Computed values

Q: What does RPBE//rev-vdW-DF2 give for NH3 adsorbed on Ir(111) with a precoverage of 7.8 NH nm⁻² (surface cell area 1.03 nm²) (remark: the same calculation in rev-vdW-DF2 missed its lab check on clean surfaces)?
A: The adsorption energy (negative if bound) is 0.13 eV and the change in adsorption energy from the clean surface (positive if weaker) is 0.86 eV.

Q: What does HSE06 on r²SCAN geometries give for an In atom (neighbours O at 2.11, 2.17, 2.20, 2.32 and 2.40 Å; H at 1.82 Å; nearest metal Ga at 3.04 Å; 1.82 Å from the defect) at an O vacancy holding one H (charge -1; as H on metal; the missing O was bonded to 2 In and 1 Ga; nearest metals In at 1.9 Å, In at 2.5 Å, Ga at 3.1 Å, Ga at 3.7 Å and Ga at 3.8 Å) in InGaZnO4 in the amorphous phase (remark: such values missed their lab check, which had only other elements; a learned potential made the glass; it may ionize in a larger cell; metals trap two of the electrons, and in HSE06 such forms are almost never as stable as charge +1)?
A: The quadrupole coupling C_Q of ¹¹⁵In is 370 MHz and the field-gradient asymmetry η is 0.61.

Task: estimate the r²SCAN + T-matrix and Boltzmann transport result for a Cu atom occupying an Al lattice site in cubic aluminium phosphide (q = -2, defect density 1×10²⁰ cm⁻³, without phonon-carrier scattering) (remark: this method missed its lab check on dopants that give free carriers; the defect's scattering is probably a little low).
Answer: lattice thermal conductivity at 200 K 72.8 W/(m K), lattice thermal conductivity at 400 K 39.9 W/(m K) and lattice thermal conductivity at 600 K 28.3 W/(m K)

Task: estimate the optB88-vdW//rev-vdW-DF2 result for amidine formation on Ru(0001) via Me-amd(ad) + CH3CH2OH(ad) → HMe-amd(ad) + CH3CH2O(ad) (HMe-amd: N,N'-dimethylacetamidine, Me-amd: N,N'-dimethylacetamidinate) (remark: the same calculation in rev-vdW-DF2 missed its lab check).
Answer: activation barrier from the separately adsorbed reactants 0.18 eV

Q: What does r²SCAN on r²SCAN+rVV10 geometries give for a surface O atom (bonded to 3 Hf, and to Hf of the adsorbate; 1.5 Å below the adsorbate-free surface's top heavy atom) beside the adsorbed product of the step O-H* + O-Hf(NMe2)3* → (O)2Hf(NMe2)2* + HNMe2 (earlier: Hf(NMe2)4 binds at O-H and loses NMe2 as HNMe2) on hydroxylated monoclinic HfO2(-111) surface (2.3 terminal OH/nm², 2.3 bridging OH/nm²) (0.76 nm⁻² coverage) (remark: the product may have lower forms)?
A: The Bader charge of O (ground state) is -1.37 e and the Bader charge of O (with the core hole, counting its charge) is -0.83 e.

Q: What does r²SCAN-D4//ωB97X-D3(BJ) give for gaseous GeEt⁻ (triplet, anion of: ethylgermanium) (remark: the singlet is spin-contaminated, so the true gap is probably about twice this)?
A: The electronic energy of the singlet relative to the triplet is 0.19 eV.

Task: estimate the PBEsol result for Mo on Al's site in wurtzite AlN in P63mc (charge +1, 2 unpaired electrons).
Answer: distance from Mo to N (the 3 nearest N) 1.96 Å, stretching force constant between Mo and N (the 3 nearest N) 14.0 eV/Å², distance from Mo to N (the 4th nearest N) 2.06 Å and stretching force constant between Mo and N (the 4th nearest N) 8.3 eV/Å²

Task: estimate the CCSD(T)//ωB97X-D3(BJ) result for gaseous AlH(tBu) (name: (tert-butyl)hydridoaluminium) (remark: not checked against measurements).
Answer: vertical ionization energy 7.04 eV, vertical electron affinity 0.84 eV, adiabatic electron affinity 1.20 eV and anion vertical detachment energy 1.43 eV

Task: estimate the PBEsol (partly with r²SCAN force constants) + T-matrix and Boltzmann transport result for Co on Si's site in 4H-SiC in P63mc (4H polytype, hexagonal (h) Si site, charge -2, 3 unpaired electrons, no free-carrier scattering, averaged over directions) (remark: the same calculation in r2SCAN missed its lab check on dopants that give free carriers; the defect's scattering is probably a little low; leaves out scattering by the defect's spin or reorientation; from a small supercell, whose images affect the defect strongly).
Answer: lattice thermal conductivity at 300 K (1e17 defects/cm³) 424 W/(m K), lattice thermal conductivity at 300 K (1e18 defects/cm³) 410 W/(m K), lattice thermal conductivity at 300 K (1e19 defects/cm³) 340 W/(m K), lattice thermal conductivity at 300 K (1e20 defects/cm³) 199 W/(m K) and lattice thermal conductivity at 300 K (1e21 defects/cm³) 91.8 W/(m K)

Task: estimate the HISS result for N_O in amorphous In-Ga-Zn-O (In:Ga:Zn = 3:2:1) (relative to half a molecule each of N2 and O2, electron chemical potential at the CBM, O site originally bonded to In at 2.08, 2.13 and 2.27 Å) (remark: a learned potential made the glass; not checked against measurements, and a related check on crystals missed; one site in one model).
Answer: formation energy (charge +1) 5.56 eV and formation energy (charge -1) 3.43 eV

Q: What does rev-vdW-DF2 give for the band of the bend of OH bonded to Si (mixed with the Si-O stretch of OH bonded to Si; the higher in wavenumber of 2 such; 4 modes per cell) at the reacting site after the step Hf-O-H* + HfCl4 → Hf-O-HfCl3* + HCl (earlier: HfCl4 binds at O-H and loses Cl as HCl, then H2O replaces the grafted group's Cl with OH, releasing HCl (three times)) on α-cristobalite SiO2(101) surface with 4.9 single silanol groups per nm² (cell area 1.6 nm²) (remark: not checked against measurements; the product may have lower forms)?
A: The infrared intensity (per cell, field normal to the surface) is 150 km/mol.

Task: estimate the ωB97M-V//ωB97X-D3(BJ) result for the gas-phase dissociation InCl2(dmae)⁻ → InCl(dmae)⁻ + Cl (dmae: 2-dimethylaminoethoxo) (remark: not checked against measurements).
Answer: dissociation energy at 0 K 2.90 eV

Q: What does BEEF-vdW on rev-vdW-DF2 geometries give for an ordered monolayer of the thiol C8H18S (R-SH → RS* + ½ H2, R = octyl) on bare Cu(100) (remark: this kind of calculation missed its lab check; without the metal adatoms that real thiolates bind)?
A: The packing density with the lowest energy per molecule (out of 3.94, 4.51 and 5.26) is 3.94 molecules/nm².

Q: What does binary-encounter-Bethe (BEB) theory on Hartree-Fock orbitals with an ωB97M-V threshold give for gaseous AlH2(tBu) (name: (tert-butyl)dihydridoaluminium) (remark: not checked against measurements)?
A: The total electron-impact ionization cross section at 70 eV is 14.7 Å², the total electron-impact ionization cross section at 100 eV is 14.1 Å², the total electron-impact ionization cross section at 200 eV is 10.9 Å², the total electron-impact ionization cross section at 500 eV is 6.23 Å² and the total electron-impact ionization cross section at 1000 eV is 3.74 Å².

Q: What does ωB97M-V/SMD//B3LYP-D4 give for Ga–As oxidation by H2O2(aq) in GaAs modeled as the GaCl2(H2O)-AsH2 cluster (3 additional explicit water molecules, 1 M etchant, stepwise oxidation) (remark: this method missed its lab check; the change with temperature is unreliable; B3LYP-D4 and ωB97M-V disagree, so the saddle may be misplaced; probably too high, as this functional overestimates saddles with a long O-O bond; the metal has fewer neighbors than in many solids, so may react far more easily than its film; the metal may hold too few waters; ωB97M-V's barriers on metals are below measured ones)?
A: The Gibbs energy barrier at 80 °C (largest rise from the reactants or any minimum reached first) is 117.1 kJ/mol and the log10 of the Eyring rate per bond in s⁻¹ (80 °C, 1 mol/L of etchant) is -4.5.

Q: What does detailed balance with unit sticking on rev-vdW-DF2 give for SiI4 adsorbed on Si-terminated NiSi2(111) (remark: this method missed its lab check on binding energies; an adsorbate has partly split)?
A: The log10 of the desorption rate constant in s⁻¹ (200 °C) is 6.7, the log10 of the desorption rate constant in s⁻¹ (300 °C) is 8.2 and the log10 of the desorption rate constant in s⁻¹ (400 °C) is 9.3.

Task: estimate the binary-encounter-Bethe (BEB) theory on Hartree-Fock orbitals with an ωB97M-V threshold result for gaseous ZrMeF3 (name: trifluoro(methyl)zirconium) (remark: not checked against measurements; Hartree-Fock's electronic state may differ from DFT's).
Answer: total electron-impact ionization cross section at 100 eV 8.96 Å², total electron-impact ionization cross section at 200 eV 7.91 Å², total electron-impact ionization cross section at 500 eV 5.08 Å² and total electron-impact ionization cross section at 1000 eV 3.20 Å²

Q: What does ωB97X-D3(BJ) give for the saddle point of the gas-phase C6H5NH2 + Si(OCH3)(OSiH3)3 → Si(OH)(OSiH3)3 + C6H5NHCH3 reaction (singlet path; second reactant: a molecular model of a methoxy group; surface modeled: silica)?
A: The C-N distance (forming bond) is 2.17 Å and the C-N Mayer bond order (forming bond) is 0.38.

Q: What does PBEsol give for antipolar orthorhombic (Pbca) ZrO2 with Ce on 12.5% of the cation sites, with the dopants filling adjacent cation planes in turn, normal to the polar phase's c axis (supercell of Zr28Ce4O64, σij = 0 for all components) (remark: not checked against measurements)?
A: The energy relative to the polar Pca21 phase is -7.5 meV per formula unit.

Task: estimate the ωB97M-V//PBE0-D3(BJ) result for the gas-phase reaction CuCl(C2H4) → CuCl + C2H4 (remark: this method missed its lab check; unsure, as CCSD(T) disagrees).
Answer: bond dissociation enthalpy at 298 K 150.4 kJ/mol, Gibbs energy of reaction at 298 K and 1 bar 108 kJ/mol, Gibbs energy of reaction at 500 K and 1 bar 79 kJ/mol and Gibbs energy of reaction at 700 K and 1 bar 51 kJ/mol

Q: What does DD-RSH-CAM give for S on Se's site in zinc-blende ZnSe in F-43m?
A: The only stable charge is 0.00 e.

Task: estimate the rev-vdW-DF2//r²SCAN+rVV10 result for the reaction BuCN → C5H8N* + H* (by C-H scission, with the H going to the surface's N; BuCN = pentanenitrile) on bare TiN(100) slab (1.16 nm² supercell) (remark: not checked against measurements).
Answer: reaction energy (from the separated reactants to the adsorbed products) -0.24 eV

Q: What does optB88-vdW//rev-vdW-DF2 give for the reaction cyclo[C(CH2CH3)CH2CH2CHCH]* → EtCpH* + H* on Ni-terminated δ-Ni2Si(100) (axes b < a < c) (EtCpH: 1-ethylcyclopentadiene) (remark: the same calculation in rev-vdW-DF2 missed its lab check)?
A: The activation barrier from the adsorbed reactant is 0.31 eV.

Task: estimate the RPBE + Boltzmann transport with electron-phonon scattering result for L21 Ni2ZrAl (remark: the same calculation in r2SCAN missed its lab check on Hall coefficients for a constant mean free path; the lattice has imaginary phonons at 295 K in one or more functionals; may not be converged).
Answer: ordinary weak-field Hall coefficient at 295 K (negative if electron-like) 0.037 ×10⁻¹⁰ m³/C

Q: What does r²SCAN+rVV10 with HSE06 band edges give for a Ca atom occupying a W lattice site in 2H-tungsten disulphide in P63/mmc (growth conditions chosen to minimise the dopant's formation energy, chemical potentials of -4.95 eV (Ca) and -2.74 eV (W) referenced to the elements) (remark: an unsure finite-size correction; not checked against measurements)?
A: The formation energy with Fermi level at valence band top (charge -3) is 7.61 eV.

Q: What does PBEsol give for a single Mo atom adsorbed on a pseudomorphic Cu bilayer on Rh(111) (remark: the adatom is metastable, as it's lower once it enters or rearranges the surface; functionals disagree on its spin; the added element's arrangement is assumed)?
A: The energy change on exchange with a surface atom is -1.456 eV.

Task: estimate the PBEsol on r²SCAN geometries result for an interstitial Ga atom in hydrogenated amorphous carbon (a-C:H) containing 36 at.% H (averaged over the lowest-energy site in each cell) (remark: not checked against measurements; the glass is a bond-switching model; charge or spin leaves the guest in some cells).
Answer: transition level above valence band (+1/0) 0.57 eV

Q: What does ωB97M-V//ωB97X-D3(BJ) give for the gas-phase dissociative ionization e⁻ + Mo(NtBu)Cl → MoCl + NtBu⁺ (rearranged) + 2 e⁻ (remark: not checked against measurements)?
A: The thermochemical threshold energy at 0 K is 10.49 eV.

Q: What does optB88-vdW//rev-vdW-DF2 give for the reaction WBr5* → WBr4* + Br* on W(110) (remark: the same calculation in rev-vdW-DF2 missed its lab check; it probably has a faster way to split; further bonds break past the saddle)?
A: The activation barrier from the adsorbed reactant is 0.03 eV and the energy of the transition state relative to the gas-phase reactant is -5.90 eV.

Q: What does ωB97M-V/SMD//B3LYP-D4 give for the second intermediate in the aqueous cleavage of the Ti-O bond of Ti(OH)3-OSi(OH)3 (a cluster model of a silicate of Ti) by HF (3 further explicit waters, etchant at 1 mol/L, a path on which the metal first binds the new group; at this point: with the bond whole and a new group other than water on the metal)?
A: The Ti-O Wiberg bond order (bond to the leaving group) is 0.32, the intrinsic atomic orbital charge on the central Ti is 1.47 e, the intrinsic atomic orbital charge on the leaving O is -0.87 e and the Ti-F Wiberg bond order (new bond) is 0.66.

Task: estimate the r²SCAN+rVV10//rev-vdW-DF2 result for WF5* on Si-terminated t-WSi2(112) (remark: the same calculation in rev-vdW-DF2 missed its lab check; some starts fell apart, so it may be short-lived).
Answer: adsorption energy (negative if bound) -2.70 eV and formation energy (against W(s), HF(g) and H2(g)) -3.68 eV

Q: What does r2SCAN give for Al on Si's site next to As on Si's site in diamond cubic Si in Fd-3m (in its lowest form at each charge)?
A: The relaxation volume (charge 0) is 6.9 Å³, the slope of the formation energy with tensile biaxial strain in the (001) plane (charge 0) is -53 meV/%, the slope of the formation energy with tensile strain under uniaxial stress along [110] (charge 0, minimum over orientations) is -27 meV/% and the slope of the formation energy with tensile strain under uniaxial stress along [110] (charge 0, maximum over orientations) is -23 meV/%.